O_B–H_ad complex in free-standing monolayer h-BN | r2SCAN+rVV10 with spin–orbit coupling (remark: the electrons may not be bound; such values missed their lab check) | (-2/-1) double acceptor level above the valence band 5.88 eV | ε(-1/-2) vs. vacuum -0.17 eV
GaInO4Zn (#10), Ag_Ga center, cation-ordered cell, M = 1 μB at charge +1, M = 0 μB at charge 0 | r2SCAN meta-GGA (remark: one charge would lose its carrier to a band; depends on the cell's size; from an extrapolated curve; such values missed their lab check) | lattice relaxation energy in charge state +1, starting from the relaxed structure of charge state 0 0.28 eV | Huang–Rhys factor S for relaxation in charge state +1 from the geometry of charge state 0 4.7
SiHCl* → SiH* + Cl* on Cu(111) | r2SCAN+rVV10//rev-vdW-DF2 (remark: not checked against measurements) | energy of reaction with all species adsorbed separately -0.31 eV
FE KNbO3 (tetragonal, P4mm, (001) orientation) between the Rh-terminated faces of two RhAl(001) electrodes shorted together, monodomain ferroelectric of 17 cation planes with KO terminations, CsCl-type RhAl epitaxially strained to it, atomically sharp interfaces | LDA on r2SCAN+rVV10 geometries (remark: the same calculation in HSE06 missed its lab check; the electrode is strained by up to 5.6%; carriers spilled into the film in r2SCAN+rVV10, so barriers and fields reflect a pinned band edge, not the interface) | electron injection barrier at the electrode from which the polarization points away 0.66 eV | conduction-band offset from the electrode Fermi level (P toward the interface) -0.12 eV | EF − EV at the interface that the polarisation points away from 0.86 eV | hole SBH at the interface on the head side of the polarization vector 1.63 eV
β-Si3N4(0001) surface with 6.0 NH2/nm² and 6.0 NH/nm², reaction N-H* + MoF6 → N-MoF5* + HF (first ligand exchange), 1.50 nm² simulation cell | HSE06-D3(BJ)//r2SCAN+rVV10 (remark: r2SCAN+rVV10 missed its lab check on barriers; a lower path may exist) | Ea from the adsorbed state 1.17 eV | energy of the transition state above the separated reactants 0.12 eV | energetic span of the reaction path, desorption included (largest rise from any state to a later one) 1.17 eV
gaseous BCl2(NH3), name: amminedichloroboron | ωB97M-V//ωB97X-D3(BJ) | B 2p AO contribution to the ionized MO (vertical ionization) 40 % | Cl 3p AO contribution to the ionized MO (vertical ionization) 22 % | B 2s AO contribution to the ionized MO (vertical ionization) 17 % | H 1s AO contribution to the ionized MO (vertical ionization) 5 % | proportion of the orbital losing an electron on vertical ionization that is not described by the free atoms' occupied shells 13 % | √⟨r²⟩ of the orbital emptied upon vertical ionization 1.7 Å
Ruddlesden-Popper phase Ca2HfO4, (001) film under 0% biaxial strain, Pbca | DD-PBE0 on r2SCAN+rVV10 geometries (remark: not checked against measurements) | calculated energy gap 6.83 eV
amorphous In-Ga-Zn-O (In:Ga:Zn = 1:1:2), O atom (neighbours Ga at 1.86 Å (which has 4 O), Zn at 1.96 Å (4 O), In at 2.15 Å (3 O); 4.35 Å from the defect) at an O vacancy holding one H (charge 0; as H on metal; the missing O was bonded to 1 In, 1 Ga and 2 Zn; nearest metals Ga at 1.8 Å, Zn at 2.3 Å, In at 2.5 Å, Zn at 2.5 Å and Ga at 3.4 Å) | HSE06 on r2SCAN geometries (remark: a learned potential made the glass; this form is never the stable one in HSE06) | s-projected atomic spin population (PAW sphere) 0.006 electrons | p-projected spin density integrated over the atomic PAW sphere 0.061 electrons
homogeneous gas reaction in which W(CO)5 oxidatively adds CH3OH to afford WH(CH3O)(CO)5 | transition-state theory with Eckart tunneling on PW6B95-D3(BJ)//ωB97X-D3(BJ) (remark: the same calculation in ωB97M-V missed its lab check on rates; may be far slower at low pressure) | log10 rate constant (cm3 molecule-1 s-1, 100 °C, high-P limit) -25.0 | log10 rate constant (cm3 molecule-1 s-1, 200 °C, high-P limit) -22.7 | log10 rate constant (cm3 molecule-1 s-1, 300 °C, high-P limit) -21.1 | log10 rate constant (cm3 molecule-1 s-1, 400 °C, high-P limit) -20.0
surface obtained from bare a-HfO2 by exchanging 7.5 O per nm² for 2 Cl apiece, removal of one surface atom as HfCl4(g), in-plane supercell area: 1.20 nm2 | rev-vdW-DF2//r2SCAN+rVV10 (remark: not checked against measurements; a rebuilt layer, which a real surface needn't reach; an upper bound; one patch of a glass that a learned potential made; the slab may be too thin) | removal energy at the easiest site found, with any ligands taken from the surface 0.88 eV
gas-phase reaction WF5 → WF4 + F | CCSD(T)//PBE0-D3(BJ) | ΔH_298K of reaction 437.4 kJ/mol
diamond cubic Si (Fd-3m), Re on Si's site, charge 0, spin 1/2, about D2d symmetry, nucleus: Si with 4 Si at 2.35 to 2.36 Å, 4.52 Å from the atom with the most spin, mean of 4 alike | PBEsol on HSE06 geometries (remark: another electronic state than HSE06's; not a gapped ground state in this method) | ∫(ρ↑ − ρ↓) dV over the atom's Voronoi cell 0.004 electrons
the gas-phase silylation SiH2Cl2 + Si2H6 → SiH3SiHCl2 + SiH4 | ωB97X-D3(BJ) | first reactant's reacting Si–H bond length 1.47 Å | Mayer bond order of the reacting Si-H bond in the first reactant 0.94 | Hirshfeld partial charge on the Si atom of the first reactant 0.35 e | length of the reacting Si–Si bond in the second reactant 2.33 Å | bond order (Mayer) of the second reactant's Si-Si bond involved in the reaction 0.95 | second reactant's Hirshfeld charge on the reaction-site silicon atom 0.2 e
neutral S atom interacting with a neutral Ge atom in vacuum, zero of energy at infinitely separated atoms, lowest electronic state obtained | scalar-relativistic Hartree-Fock (remark: not checked against measurements) | interaction energy ΔE_int at 0.2 Å 9656.0 eV | interaction energy ΔE_int at 0.25 Å 6003.4 eV | interaction energy ΔE_int at 0.3 Å 3877.0 eV | interaction energy ΔE_int at 0.35 Å 2619.0 eV | interaction energy ΔE_int at 0.4 Å 1848.5 eV | interaction energy ΔE_int at 0.45 Å 1355.7 eV
CuZn (Pm-3m), antiphase boundary on (112), with a shift of 1/2[11-1] | LDA on r2SCAN geometries (remark: the same calculation in r2SCAN missed its lab check) | fault energy per unit area 127 mJ/m²
an isolated pair of neutral Mn and Cs atoms, lowest electronic state found, spin-unrestricted | scalar-relativistic r2SCAN | expectation value of the total spin-squared operator S² at r = 0.7 Å 0.00 | expectation value of the total spin-squared operator S² at r = 0.8 Å 0.00 | expectation value of the total spin-squared operator S² at r = 0.9 Å 0.00 | expectation value of the total spin-squared operator S² at r = 1 Å 0.00 | expectation value of the total spin-squared operator S² at r = 1.1 Å 0.00 | expectation value of the total spin-squared operator S² at r = 1.2 Å 2.01
bare Cu2O(111) surface, ordered monolayer of the thiol C10H5F17S (R-SH → RS* + H*, R = 1H,1H,2H,2H-perfluorodecyl, H* on a surface anion), 1.61 × 10¹⁴ molecules/cm², 1 per cell | BEEF-vdW on rev-vdW-DF2 geometries (remark: not checked against measurements; a non-stoichiometric surface may be more stable; includes a rearrangement of the surface) | reaction energy per molecule relative to the uncoated surface and gas-phase molecules (negative = favorable) -2.45 eV
HCl* + O* → OH* + Cl* step on the Si-terminated (112) facet of tetragonal MoSi2 | RPBE//rev-vdW-DF2 (remark: not checked against measurements) | energy of reaction with all species adsorbed separately -1.89 eV
B13C2 (#166), cell and coordinates from the r²SCAN meta-GGA | r2SCAN + Boltzmann transport with a constant mean free path (remark: this method missed its lab check) | apparent charge-carrier density from the modulus of the mean Hall constant at 295 K 4.62 ×10²² cm⁻³ | Hall mobility per nanometre of carrier mean free path (T = 295 K) 0.729 cm²/Vs
clean W(110), reaction Zr(NMe2)4 → C8H23N4Zr* + H* (by C-H scission; Zr(NMe2)4 = tetrakis(dimethylamido)zirconium) at a full inhibitor layer of butanethiol (bound by BuSH → C4H9* + S* + ½ H2; 2.7 per nm²), less one molecule per cell,, 1.48 nm² periodic slab model | r2SCAN+rVV10 (remark: other bonds change too) | C–H distance between the reacting atoms in the transition state 1.47 Å | H–W distance between the reacting atoms in the transition state 1.84 Å | C–W distance between the reacting atoms in the transition state 2.45 Å
Si dangling bond (backed by two Si and one O) with As in place of the Si near the interface of HfO2/SiO2 on Si(001), d = 0.6 Å into Si, interface 1: upper Si(001)/SiO2 | HSE06 hybrid DFT (remark: one site in one model; this method missed its lab check) | isotropic As-75 hyperfine coupling constant of the atom with the largest spin density, charge state -1 27.6 MHz
Ti(OiPr)4 adsorbed on bare bixbyite Y2O3(111), molecularly adsorbed at 0.52 per nm² | r2SCAN+rVV10 | net charge of the adsorbed species by Bader partitioning -0.25 e | change in vacuum level on adsorption -0.57 eV
the reaction Rh(CH2CHCH2)3(g) + 21/2 H2(g) → Rh(s) + 9 CH4(g) | CCSD(T) with measured sublimation enthalpies | reaction enthalpy at 298 K -9.60 eV
the gas-phase dissociative ionization e⁻ + V(OH)4 → V(OH)3⁺ + OH + 2 e⁻ | PBE0-D3(BJ)//ωB97X-D3(BJ) (remark: not checked against measurements) | Eth (thermochemical, 0 K) 11.42 eV